| compound | space group | method | result |
|---|---|---|---|
| tetragonal intermetallic Ba₂AuGa₇ | #115 | DFT-r2SCAN | elastic tensor component C11 85.7 GPa; elastic tensor component C12 37.1 GPa; elastic tensor component C13 43.4 GPa; elastic tensor component C33 87.0 GPa; elastic tensor component C44 29.9 GPa; elastic tensor component C66 31.2 GPa |
| orthorhombic intermetallic VIr | #65 | DFT-r2SCAN | net magnetic moment μ 0.0 Bohr magnetons per atom |